When N on O's site near the interface of amorphous SiO2 on amorphous InGaZnO4 (model 2) (1.5 Å into the amorphous InGaZnO4 from interface 1) is calculated with TASK (remark: one site in one model; the glass itself may hold the carrier; the defect moves or rebonds away from this site; includes a wider rearrangement of the stack; a lower state of another sort isn't counted; an unsure charge correction; the same calculation in HSE06 missed its lab check), the thermodynamic transition level ε(+5/+4) relative to the valence band maximum of amorphous InGaZnO4 is 0.73 eV.